Simulation summary

Within DFT-LDA, PdSbTe (space group P213) is found to have a density of states within about 0.4 eV of the Fermi level of 0.447 states/eV per atom.